Calculated properties

Q: What does r²SCAN+rVV10 give for polar orthorhombic ZrO2 (space group 29) with a cation-site Sn fraction of 6.25% ((111) film at -2% biaxial strain, one quasi-random Zr30Sn2O64 cell)?
A: The effective coordination number of Sn is 6.7, the average bond length of Sn is 2.111 Å, the effective coordination number of Zr is 6.8, the average bond length of Zr is 2.132 Å, the effective coordination number of O is 3.4 and the average bond length of O is 2.130 Å.